First-principles data

We ran DFT-PBEsol on Cr₂CoB₂ [P4/mbm, #127] and found that its elastic constant C13 is 267.1 GPa, its elastic constant C33 is 411.9 GPa, its elastic constant C44 is 249.0 GPa, its largest spin moment on one atom is 0.321 μB, its Poisson's ratio (Hill average) is 0.265 and its longitudinal speed of sound in a polycrystal is 8.799 km/s.
When BaMgAsH [P4/nmm, #129] is calculated with BEEF-vdW, the elastic constant C13 is 22.30 GPa, the elastic constant C33 is 41.61 GPa, the elastic constant C44 is 25.90 GPa, the Poisson's ratio (Hill average) is 0.215, the longitudinal speed of sound in a polycrystal is 4.029 km/s and the transverse speed of sound in a polycrystal is 2.428 km/s.
We ran DFT-PBEsol on Co3Cu [P-6m2] and found that its elastic constant C13 is 115.8 GPa, its elastic constant C33 is 387.8 GPa, its elastic constant C44 is 77.50 GPa, its largest spin moment on one atom is 1.618 μB and its Poisson's ratio (Hill average) is 0.312.
We ran DFT-PBEsol on Mg2CdZn2Se5 [I-4m2] and found that its elastic constant C13 is 46.90 GPa, its elastic constant C33 is 72.16 GPa, its elastic constant C44 is 25.98 GPa, its Poisson's ratio (Hill average) is 0.343, its longitudinal speed of sound in a polycrystal is 4.188 km/s and its transverse speed of sound in a polycrystal is 2.046 km/s.
When ordered Sn₀.₄Ge₀.₆Te [R3m, #160] is calculated with DFT (LDA), the elastic constant C13 is 27.56 GPa, the elastic constant C33 is 54.40 GPa, the elastic constant C44 is 39.10 GPa and the Poisson's ratio (Hill average) is 0.217.
When MgCd2ZnS4 [R3m] is calculated with DFT-PBEsol, the elastic constant C13 is 44.56 GPa, the elastic constant C33 is 109.2 GPa, the elastic constant C44 is 16.74 GPa, the Poisson's ratio (Hill average) is 0.358, the longitudinal speed of sound in a polycrystal is 4.710 km/s and the transverse speed of sound in a polycrystal is 2.217 km/s.
When TiNi₃Al₄ [I4/mmm, #139] is calculated with DFT-PBEsol, the elastic constant C13 is 122.2 GPa, the elastic constant C33 is 198.3 GPa, the elastic constant C44 is 109.0 GPa, the largest spin moment on one atom is 0.455 μB, the Poisson's ratio (Hill average) is 0.274 and the longitudinal speed of sound in a polycrystal is 6.866 km/s.
We ran DFT-PBEsol on ScPd2Cu [I4/mmm] and found that its elastic constant C13 is 133.6 GPa, its elastic constant C33 is 196.1 GPa, its elastic constant C44 is 78.35 GPa, its Poisson's ratio (Hill average) is 0.331, its longitudinal speed of sound in a polycrystal is 5.072 km/s and its transverse speed of sound in a polycrystal is 2.547 km/s.
We ran DFT-PBEsol on Zr₂VFe₃ [P6₃/mmc, #194] and found that its elastic constant C13 is 123.2 GPa, its elastic constant C33 is 195.0 GPa, its elastic constant C44 is 36.83 GPa, its largest spin moment on one atom is 1.087 μB, its Poisson's ratio (Hill average) is 0.357 and its longitudinal speed of sound in a polycrystal is 5.492 km/s.
When Nb₂Cu₃Al [P6₃/mmc, #194] is calculated with DFT-PBEsol, the elastic constant C13 is 138.2 GPa, the elastic constant C33 is 265.5 GPa, the elastic constant C44 is 78.72 GPa, the largest spin moment on one atom is 0.229 μB, the Poisson's ratio (Hill average) is 0.332 and the longitudinal speed of sound in a polycrystal is 5.735 km/s.
When W₂CoPt [I4/mmm, #139] is calculated with DFT-PBEsol, the elastic constant C13 is 231.7 GPa, the elastic constant C33 is 487.4 GPa, the elastic constant C44 is 190.4 GPa and the Poisson's ratio (Hill average) is 0.307.
When FeCo₂Ni₂ [R3m, #160] is calculated with DFT-PBEsol, the elastic constant C13 is 106.8 GPa, the elastic constant C33 is 417.1 GPa, the elastic constant C44 is 68.95 GPa, the largest spin moment on one atom is 2.271 μB, the Poisson's ratio (Hill average) is 0.321 and the longitudinal speed of sound in a polycrystal is 5.915 km/s.
When NaRhS₂ [P3̄m1, #164] is calculated with DFT-PBEsol, the elastic constant C13 is 41.43 GPa, the elastic constant C33 is 96.56 GPa, the elastic constant C44 is 28.19 GPa, the Poisson's ratio (Hill average) is 0.283, the longitudinal speed of sound in a polycrystal is 5.232 km/s and the transverse speed of sound in a polycrystal is 2.876 km/s.
We ran DFT-PBEsol on CsGeBiBr₆ [P312, #149] and found that its elastic constant C13 is 8.86 GPa, its elastic constant C33 is 10.61 GPa, its elastic constant C44 is 4.82 GPa and its Poisson's ratio (Hill average) is 0.357.
We ran DFT-PBEsol on CrPd2Ag [P4/mmm] and found that its elastic constant C13 is 140.0 GPa, its elastic constant C33 is 218.4 GPa, its elastic constant C44 is 103.1 GPa, its largest spin moment on one atom is 3.253 μB, its Poisson's ratio (Hill average) is 0.310 and its longitudinal speed of sound in a polycrystal is 4.945 km/s.
When Li₆S₂Se [I4/mmm, #139] is calculated with DFT-PBEsol, the elastic constant C13 is 20.63 GPa, the elastic constant C33 is 79.12 GPa, the elastic constant C44 is 31.40 GPa, the longitudinal speed of sound in a polycrystal is 6.182 km/s, the transverse speed of sound in a polycrystal is 3.800 km/s and the elastic Debye temperature is 493.9 K.
We ran DFT-PBEsol on CaCo₄As₂ [P4₂/mnm, #136] and found that its elastic constant C13 is 119.8 GPa, its elastic constant C33 is 304.6 GPa, its elastic constant C44 is 96.98 GPa, its largest spin moment on one atom is 0.294 μB, its Poisson's ratio (Hill average) is 0.276 and its longitudinal speed of sound in a polycrystal is 6.087 km/s.
When SrMg₂Rh [R3m, #160] is calculated with DFT-PBEsol, the elastic constant C13 is 22.60 GPa, the elastic constant C33 is 49.42 GPa, the elastic constant C44 is 16.34 GPa, the Poisson's ratio (Hill average) is 0.315, the longitudinal speed of sound in a polycrystal is 3.966 km/s and the transverse speed of sound in a polycrystal is 2.060 km/s.
When TiVN [P3m1, #156] is calculated with DFT (r2SCAN), the elastic constant C13 is 107.0 GPa, the elastic constant C33 is 470.4 GPa, the elastic constant C44 is 97.77 GPa, the Poisson's ratio (Hill average) is 0.265, the longitudinal speed of sound in a polycrystal is 8.476 km/s and the transverse speed of sound in a polycrystal is 4.796 km/s.
We ran DFT-PBEsol on Co₄PtNi₄ [I4/mmm, #139] and found that its elastic constant C13 is 195.2 GPa, its elastic constant C33 is 321.6 GPa, its elastic constant C44 is 165.3 GPa, its largest spin moment on one atom is 1.725 μB, its Poisson's ratio (Hill average) is 0.294 and its longitudinal speed of sound in a polycrystal is 5.930 km/s.